Calculated properties

cubic ordered AlSb0.25As0.75 in P-43m
functional: r2SCAN+rVV10
formation energy from the elements: -0.5 eV atom⁻¹